Calculated properties

Within r²SCAN+rVV10, C11H15N3OS (space group P-1, triclinic) is found to have an electron mass 5° off the a-axis of 1.6 m0, a conduction-band effective mass at 3° from the c axis of 6.0 m0 and a conduction-band effective mass 2° off the ac-plane normal of 30 m0.

Within r2SCAN meta-GGA, InLaPt4 (space group Cmmm, orthorhombic) is found to have a bare plasma frequency ωpl of 4.30 eV, a root-mean-square Fermi velocity of 6.41 ×10⁵ m/s, an electrical resistivity times electron MFP of 18.0 ×10⁻¹⁶ Ω m², a plasma frequency along the direction where it is lowest of 4.12 eV, an ωp,max of 4.60 eV and a ρ0λ along the best axis of 15.9 ×10⁻¹⁶ Ω m².

Ge7Sc3 (space group Cmmm, orthorhombic) was studied in r2SCAN meta-GGA, where its V/N equals 18.1 Å^3/atom.

Within r2SCAN meta-GGA, SrCo2Ga2B (space group P4/mmm) is found to have a bare intraband plasma frequency ħω_p of 3.08 eV, a smallest principal value of unscreened ħω_p of 1.54 eV, a ħω of the lowest plasmon of 14.41 eV, a solar absorptance of an opaque sample of 52 %, a visible light transmittance of a 10 nm film of 36 % and a hyperbolic spectral bandwidth Δ(ħω) of 0.00 eV.